Formula	Symmetry	Case	Theory	Remark	Result
MgRhCu2	P4/mmm	-	GGA-PBEsol	-	electronic DOS in a window of about ±0.2 eV centered on the Fermi energy 0.544 states/eV per atom; average Fermi velocity 4.554 10⁵ m/s; G_H 57.43 GPa; Hill Young's modulus E_H 152.1 GPa; elastic modulus C11 177.3 GPa; elastic modulus C12 127.6 GPa
RbZnP	P-6m2	-	GGA-PBEsol	-	m_e* 0.14 mₑ
rhombohedral barium bismuthate	R3̄, rhombohedral	biaxially strained by +0.75% in the (112̄0) plane	MN15-L	doubtful: the cells may differ in a second way, such as a distortion that only some of them made, so their differences needn't come from the stated change	theoretical minimum direct band gap 1.384 eV
Ba2CaSe3	P-3m1	-	PET-OMat-S (machine-learned potential)	-	elastic modulus C44 29.34 GPa; ν_VRH 0.254; longitudinal wave velocity of the polycrystalline aggregate 3.900 km s⁻¹; transverse elastic wave velocity in the polycrystal 2.240 km s⁻¹; elastic Debye temperature θ_D 229.6 K
C2 S1 Se2 Ta4 Te1	Cm, monoclinic	-	HSE06+D3(BJ)	-	volume 16.5 Å^3/atom
Ba1 H1 Mg1 P1	P6₃mc, hexagonal	biaxially strained by -2% in the (0001) plane	r2SCAN+D3(BJ)	-	strain energy 6.582 meV atom⁻¹; average of the two in-plane principal stresses (tension taken as positive) -2.304 GPa
As1 B1 Ga1 Sb1	Cc, monoclinic	-	GGA-PBEsol	-	theoretical energy gap 0.20 eV
β-NaFeO2-type magnesium silicon nitride	-	biaxially strained by +1.6% in the (001) plane	r2SCAN+D4	-	volume 10.7 Å^3/atom
Rh1 Sb1 V1	F4̄3m, cubic	-	HSE	-	volume 18.7 Å^3/atom
Cl2 Mg3 Te2	I2₁3, cubic	-	GGA-PBEsol	-	lowest q = 0 optical phonon frequency ν_opt (minus sign if imaginary) 53.32 cm⁻¹; mean high-frequency relative permittivity 5.539; long-wavelength refractive index n_∞ averaged over polarisation directions 2.353; birefringence Δn (n_e − n_o) 0.000
Co2 Fe1 Pd1	P4mm, tetragonal	-	GGA-PBEsol	-	bulk modulus B 217 GPa
Be1 Hg4 S4 Se1	R3m, rhombohedral	-	GGA-PBEsol	-	G_H 17.77 GPa; Hill Young's modulus E_H 48.62 GPa; elastic modulus C11 81.39 GPa; elastic modulus C12 44.65 GPa; elastic modulus C13 48.50 GPa; elastic modulus C33 116.0 GPa
Cd1 Ga4 Sb4 Se1	R3m, rhombohedral	-	HISS	-	theoretical energy gap 1.14 eV
As1 Ga4 P2 Sb1	P3m1, trigonal	-	PET-OMat-S (machine-learned potential)	-	elastic modulus C44 30.69 GPa; ν_VRH 0.256; Vickers hardness (empirical model) 5.231 GPa; longitudinal wave velocity of the polycrystalline aggregate 4.747 km s⁻¹; transverse elastic wave velocity in the polycrystal 2.717 km s⁻¹; elastic Debye temperature θ_D 312.5 K
In2 Se2 Te2 Zn1	C2, monoclinic	-	PBEsol+U+D3(BJ)-ATM	-	theoretical energy gap 0.64 eV
Nb1 W1	Imma, orthorhombic	-	HSE	-	volume 16.6 Å^3/atom